First-principles data

When ordered AlP0.25As0.75 (Pmm2) (uniaxially strained by -4.5% along [001], zero transverse strain) is calculated with GGA-PBEsol, the energy relative to the unstrained cell is 16.29 meV/atom and the uniaxial stress, positive in tension is -5.178 GPa. When H3LiMg (R3c) (shear strain of +1.5% between the [11-20] and [1-100] directions) is calculated with r²SCAN, the energy relative to the unstrained cell is 0.230 meV/atom and the shear stress is 0.525 GPa.